{"formula": "Mo(110) with 3.6×10¹⁴ cm⁻² Cl adsorbed on the terrace", "case": "etch step *MoOCl3 + *Cl → MoOCl4(g) (the Mo is an adatom, and takes Cl from the terrace), in-plane supercell area: 1.12 nm2", "xc": "RPBE//r²SCAN+rVV10", "remark": "not checked against measurements; its electronic state is in doubt", "reaction energy (to the separated products) [eV]": 4.21, "reaction energy (to the adsorbed product in its lowest form found) [eV]": 0.52}
{"formula": "pristine Ru(0001)", "case": "reaction [C4H9S]* + AlMe2(OiPr) → Me* + [C4H9S]AlMe(OiPr)* (AlMe2(OiPr) = isopropoxodimethylaluminium) at a full inhibitor layer of butanethiol (bound by BuSH → C4H9S* + ½ H2; 5.7 per nm²), less one molecule per cell,, 1.57 nm² periodic slab model", "xc": "optB88-vdW//r²SCAN+rVV10", "remark": "not checked against measurements", "reaction energy (from the separated reactants to the adsorbed products) [eV]": -1.06}
{"formula": "the reaction Ir(acac)3* → Ir(CH3C(O)CC(CH3)O)(acac)2* + H* on Ir(111)", "case": "acac: acetylacetonate", "xc": "rev-vdW-DF2", "remark": "this method puts whole depositions too far uphill", "reaction energy (each species adsorbed separately) [eV]": -0.91}
{"formula": "the reaction CH3C(CH)CH3* → CH3C(C)CH3* + H* on Al-terminated γ-TiAl(110)", "xc": "r²SCAN+rVV10//rev-vdW-DF2", "remark": "not checked against measurements; the slab's lower magnetic state isn't used", "reaction energy (each species adsorbed separately) [eV]": -0.51}
{"formula": "the reaction RhO(CH2CHCH2)* → RhO* + CH2CHCH2* on Rh(211)", "xc": "RPBE//rev-vdW-DF2", "remark": "this method puts whole depositions too far uphill", "reaction energy (each species adsorbed separately) [eV]": -0.65}
{"formula": "Si(111) capped by a monolayer of H, one on each topmost Si", "case": "etch step F2(g) → F (on its neighbour Si and a further Si) + F (on the site's own Si), with the surface's Si-Si parted (the first reaction of F2 near the Si-Si back bond of (*Si)3SiH), in-plane supercell area: 1.15 nm2", "xc": "ωB97M-V//r²SCAN+rVV10", "remark": "not checked against measurements", "reaction energy (from the separated reactants to the product) [eV]": -5.27}
{"formula": "hydroxylated m-ZrO2(-111), bridging OH coverage 4.5 nm⁻²", "case": "reaction C4H12NSi* + H2O → C4H13NOSi + H* at a full inhibitor layer of bis(dimethylamino)dimethylsilane (bound by SiMe2(NMe2)2 + H* → SiC4H12N* + C2H7N; 2.3 per nm²), 1.33 nm² periodic slab model", "xc": "r²SCAN+rVV10", "remark": "this method missed its lab check on layers' densities and losses", "reaction energy (from the separated reactants to the adsorbed products) [eV]": -0.07, "reaction energy (from the separated reactants to the separated products) [eV]": 1.19, "reaction energy (from the separated reactants to the separated products, with the surface annealed) [eV]": 1.03, "desorption energy of the gaseous product [eV]": 1.26}
{"formula": "amorphous SiO2 with 4.1 OH per nm²", "case": "reaction [C4H10O2Si]H* + HfCp(NMe2)3 → [C4H10O2Si]Hf(C5H5)(NMe2)2* + HNMe2 (HfCp(NMe2)3 = (cyclopentadienyl)tris(dimethylamido)hafnium) at a full inhibitor layer of butyltrihydroxysilane (bound by Si(nBu)(OH)3 + H* → SiC4H11O2* + H2O; 2.8 per nm²), 1.45 nm² cell", "xc": "optB88-vdW//r²SCAN+rVV10", "remark": "not checked against measurements; one patch of a glass that a learned potential made; the slab has a lower form", "reaction energy (from the separated reactants to the adsorbed products) [eV]": -2.05, "reaction energy (from the separated reactants to the separated products) [eV]": -1.40}
{"formula": "elementary step AlH(CH3)Br* → AlHBr* + CH3* on Al3Sc(111) with mixed Al/Sc termination", "xc": "RPBE//rev-vdW-DF2", "remark": "this method puts whole depositions too far uphill", "reaction energy (each species adsorbed separately) [eV]": 0.17}
{"formula": "the reaction AlH2(N(CH3)3)* → AlH2* + N(CH3)3* on Al-terminated Al3Ta(110)", "xc": "rev-vdW-DF2", "remark": "this method puts whole depositions too far uphill", "reaction energy (each species adsorbed separately) [eV]": 0.12}
{"formula": "reaction W((CH3)3CN)2(N(CH3)2)2* → W((CH3)3CN)2(CH3NCH2)(N(CH3)2)* + H* on W(110)", "xc": "optB88-vdW//rev-vdW-DF2", "remark": "this method puts whole depositions too far uphill", "reaction energy (each species adsorbed separately) [eV]": -0.92}
{"formula": "elementary step SiHCH2CHCH2* → CH2CHCH2* + SiH* on NiSi(111) with mixed Ni/Si termination", "xc": "rev-vdW-DF2", "remark": "not checked against measurements; the surface itself rearranges", "reaction energy (each species adsorbed separately) [eV]": -0.82}
{"formula": "O-terminated TiN(111) with 1 ML O on the sites of the next N layer and H on 1/3 of the O atoms", "case": "reaction O-H* + AlMe3 → O-AlMe2* + CH4 (AlMe3 = trimethylaluminium), 0.93 nm² periodic slab model", "xc": "RPBE//r²SCAN+rVV10", "remark": "not checked against measurements", "reaction energy (from the separated reactants to the adsorbed products) [eV]": -1.07, "reaction energy (from the separated reactants to the separated products) [eV]": -1.30, "reaction energy (from the separated reactants to the separated products, with the surface annealed) [eV]": -1.62, "desorption energy of the gaseous product [eV]": -0.23}
{"formula": "Al2O3 (amorphous, bare surface)", "case": "reaction O-[C4H12NSi]* + HfCl4 → O-HfCl3* + [C4H12NSi]Cl* at a full inhibitor layer of (dimethylamino)trimethylsilane (bound by SiMe3(NMe2) → SiC4H12N* + CH3*; 0.9 per nm²), 1.11 nm² periodic slab model", "xc": "r²SCAN+rVV10", "remark": "not checked against measurements; one patch of a glass that a learned potential made", "reaction energy (from the separated reactants to the adsorbed products) [eV]": -1.31}
{"formula": "surface reaction HI_ad → H_ad + I_ad on the Ni termination of δ-Ni2Si(100) (unit cell with b < a < c)", "xc": "RPBE//rev-vdW-DF2", "remark": "not checked against measurements", "reaction energy (each species adsorbed separately) [eV]": -1.36}
{"formula": "dissociation of adsorbed COOH into CO2* and H* on Si-terminated t-MoSi2(112) (tetragonal)", "xc": "rev-vdW-DF2", "remark": "not checked against measurements", "reaction energy (each species adsorbed separately) [eV]": -0.84}
{"formula": "the reaction NH* → H* + N* on Si-terminated C49-TiSi2(021) (axes a < c < b)", "xc": "r²SCAN+rVV10//rev-vdW-DF2", "remark": "not checked against measurements", "reaction energy (each species adsorbed separately) [eV]": -0.13}
{"formula": "SiHCH3(ads) → SiCH3(ads) + H(ads) on Si-terminated RhSi(011) (MnP type, axes b < a < c)", "xc": "r²SCAN+rVV10//rev-vdW-DF2", "remark": "not checked against measurements", "reaction energy (each species adsorbed separately) [eV]": -0.01}
{"formula": "a-HfO2 slab with 6.7 surface OH per nm²", "case": "reaction O-H* + Ti(NMe2)4 → O-Ti(NMe2)3* + HNMe2 (Ti(NMe2)4 = tetrakis(dimethylamido)titanium), 1.19 nm² periodic slab model", "xc": "HSE06-D3(BJ)//r²SCAN+rVV10", "remark": "not checked against measurements; one patch of a glass that a learned potential made; other bonds change too", "reaction energy (from the separated reactants to the adsorbed products) [eV]": -2.58, "reaction energy (from the separated reactants to the separated products) [eV]": -1.83, "desorption energy of the gaseous product [eV]": 0.75}